triclinic Ba4Ca2NdAgHf8O24 (P1); r2SCAN meta-GGA (remark: 4f moments left out); net magnetization 0.0 Bohr magnetons per atom